Computed values

At the r²SCAN+rVV10 with HSE06 band edges level, Ba replacing Rb in Rb2K2OI2 in I4/mmm, #139 (remark: further charges may be stable) shows an emission FWHM at 300 K for hole capture in charge state 0 of 0.38 eV.